{"compound": "aminated m-HfO₂(001) with 3.8 bridging NH₂/nm² and 3.8 bridging OH/nm²", "system": "surface Hf atom (bonded to 6 O; 1.7 Å below the adsorbate-free surface's top heavy atom) beside reacted O3 (split into HO2 (with H from the slab, on Hf) and H2NO (with NH2 from the slab, with no bond to the surface)), θ = 0.95 nm⁻²", "method": "PBEsol ΔSCF on r²SCAN+rVV10 geometries", "remark": "its lab check passed, but had no case like this; the surface is metastable, as it has a lower form; other products may be lower; less sure for a transition metal in a compound", "Hf 4f7/2 core-level shift with respect to the substrate line [eV]": 0.04}
{"compound": "TaN(100) (cubic, clean, distorted)", "system": "Hf atom (bonded to 4 N, and to N of the surface) of intact adsorbed Hf(NEtMe)4, θ = 0.65 nm⁻²", "method": "r²SCAN ΔSCF on r²SCAN+rVV10 geometries", "remark": "not checked against measurements; the thin slab distorts; the surface is metastable, as it has a lower form; the slab is probably too thin, so it may be 0.4 eV off; less sure for a transition metal in a compound", "core-level Hf 4f7/2 binding-energy shift (relative to Hf bonded to 4 N in gaseous Hf(NEtMe)4, after adding the adsorbate-free surface's work function) [eV]": -0.96, "initial-state part of the Hf 4f7/2 shift (relative to Hf bonded to 4 N in gaseous Hf(NEtMe)4, after adding the adsorbate-free surface's work function) [eV]": 1.65, "final-state (screening) part of the Hf 4f7/2 shift (relative to Hf bonded to 4 N in gaseous Hf(NEtMe)4, after adding the adsorbate-free surface's work function) [eV]": -2.61}